We ran r2SCAN with semicore states on an O atom (bonded to 2 In, 1 Ga and 1 Zn at 1.93 to 2.27 Å) (the lower in coupling of 2 such) in am-InGaZnO4 (defect-free, quenched sample 6) (remark: such values missed their lab check; a learned potential made the glass) and found that its electric quadrupole coupling constant C_Q of the O-17 nucleus is -2.22 MHz.
When an O atom (bonded to 3 In and 1 Zn at 2.01 to 2.26 Å) in amorphous multicomponent oxide with In, Ga and Zn cations in a mole ratio of 2:2:1 (defect-free, quenched sample 1) is calculated with LAK on r2SCAN geometries (remark: such values missed their lab check; a learned potential made the glass), the electric quadrupole coupling constant C_Q of the O-17 nucleus is -1.29 MHz.